| formula | space group | system | theory | remark | result |
|---|---|---|---|---|---|
| hydroxylated α-Al$_2$O$_3$(0001) slab bearing 15.3 bridging OH per square nanometer of surface | - | band of the symmetric Si-O stretch of O bonded to C and Si (mixed with the skeletal bend at Si bonded to C and three O; the higher in wavenumber of 2 such; one mode per cell) at the reacting site after the step O-H* + SiPh(OMe)3 → O-SiPh(OMe)2* + MeOH, cell area 1.4 nm² | rev-vdW-DF2 | the product may have lower forms | average interatomic distance in the bonds that stretch 1.670 angstrom |
| ferromagnetic Ni(111) with one Ni atom at a depth of 2.0 Å replaced by Mg | - | - | r2SCAN+rVV10 on rescaled rev-vdW-DF2 geometries | the same calculation in rev-vdW-DF2 missed its lab check on pure metals | Mg-on-Ni substitutional formation energy E$_{form}$ with chemical potentials from the elemental solids (Ni ferromagnetic) -0.07 eV; solute segregation energy (zero at the corresponding site 4.0 Å deep, negative where this site is more stable) -0.21 eV |
| precursor complex in the gas-phase ligand metathesis of Sc(C$_2$H$_5$)$_2$Br with Zn(C$_2$H$_5$)$_2$ giving Sc(C$_2$H$_5$)$_3$ and Zn(C$_2$H$_5$)Br | - | calculated as a singlet | ωB97M-V//ωB97X-D3(BJ) | not checked against measurements | enthalpy relative to the separated reactants at 298 K -106.2 kJ/mol |
| α-GaN | - | substitutional iron on the gallium site paired with substitutional beryllium on the gallium site, charge -1, spin 5/2, about C1 symmetry, nucleus: Ga with 4 N at 1.93 to 1.97 Å, 3.12 Å from the atom with the most spin, mean of 2 alike | HSE06 hybrid DFT | the isotropic part lacks core polarization | ⁶⁹Ga principal hyperfine coupling constant (smallest in magnitude) 7.46 MHz; middle principal value of A(⁶⁹Ga) by magnitude 8.39 MHz; ⁶⁹Ga principal hyperfine coupling constant (largest in magnitude) 11.2 MHz |
| H-abstraction step Mo((CH$_3$)$_3$CN)2(N(CH$_3$)$_2$)2* → Mo(CH$_3$C(CH$_2$)(CH$_3$)N)((CH$_3$)$_3$CN)(N(CH$_3$)$_2$)2* + H* on Mo(321) with a CO precoverage of 5.4 per nm² | - | surface cell area 1.67 nm² | RPBE//rev-vdW-DF2 | - | E$_{TS}$ relative to the gas-phase reactant 2.21 eV; coverage-induced shift of the transition-state energy from its clean-surface value, both relative to the gas phase 2.36 eV |
| Ta$_4$N$_5$ (tantalum nitride) | I4/m | diffusion of interstitial oxygen | PBEsol on rescaled r2SCAN geometries | not checked against measurements | E$_m$ along [001] (no ZPE) 1.82 eV; ZPE-corrected migration barrier in the [001] direction (ZPE from r2SCAN) 1.80 eV |
| aqueous SiF$_3$-OPO(OH)$_2$ + HF$_2$⁻ reaction (Si–O cleavage, cluster model of phosphosilicate glass) | - | 3 added explicit waters, c(etchant) = 1 mol/L, along the associative path | PBE0-D3(BJ)/SMD//B3LYP-D4 | this method missed its lab check | Gibbs free energy of the reactant complex relative to the separated reactants at 25 °C -26.4 kJ/mol |
| TiSi$_2$ (titanium silicide) | Fddd | random substitution of titanium by palladium, Ti-site fraction 9%, overall site fraction 2.9/100 | LDA on PBEsol geometries | - | DOS at E$_F$ 0.35 states/(eV atom) |
| diamond (C) | - | sulfur at a substitutional site paired with germanium at a substitutional site, charge -1, spin 1/2, about Cs symmetry, nucleus: C with 4 C at 1.51 to 1.55 Å, 5.3 Å from the atom with the most spin, mean of 2 alike | HSE06 hybrid DFT | - | isotropic HFCC for ¹³C 19.1 MHz; dipolar ¹³C hyperfine coupling constant T (A∥ = a$_{iso}$ + 2T) 1.03 MHz; N↑ − N↓ in the atom's Voronoi cell 0.011 electrons; s-orbital spin population in the atom's PAW sphere 0.003 electrons; integrated p spin density inside the atomic PAW sphere 0.005 electrons |
| oxidation of the Si-Si bond in the silicon cluster model SiF$_3$-SiH(SiH$_3$)$_2$ by H$_2$O$_2$ in aqueous solution | - | with 3 extra water molecules treated explicitly, 1 mol L⁻¹ etchant, oxidation via a multistep mechanism | PBE0-D3(BJ)/SMD//B3LYP-D4 | this method missed its lab check | Gibbs free energy of the reactant complex relative to the separated reactants at 25 °C 33.9 kJ/mol; relative Gibbs energy of TS1 (Si-O bond forming and H transfer, 25 °C, separated reactants taken as zero) 35.4 kJ/mol; free energy ΔG of the reaction intermediate referenced to infinitely separated reactants (adduct, 25 °C) 27.5 kJ/mol; G$_{rel}$ of TS2 (Si–O formation + Si–Si scission + O–O scission + H transfer, 25 °C, zero at isolated reactants) 45.3 kJ/mol; free energy of the product complex with respect to the isolated reactants at 25 °C -481.4 kJ/mol |
| ordered AlSb$_{0.5}$As$_{0.5}$ | P$\bar{4}$m2 | substitutional potassium on the aluminum site, alloy with ordered site occupancies | HSE06 hybrid DFT | - | nearest-neighbour K–As distance, charge state -2 2.92 angstrom; displacement of K from the lattice site in charge state -2 0.99 angstrom |
| In-substituted Zn$_{0.67}$Mg$_{0.33}$O in the rocksalt structure (cation-site occupancy: 8.33% In, 4.17% compensating vacancies) | - | zero stress, one Zn$_{26}$Mg$_{16}$In$_4$O$_{48}$ special quasirandom structure (SQS) | r2SCAN+rVV10 | not checked against measurements | lattice parameter a 4.268 angstrom |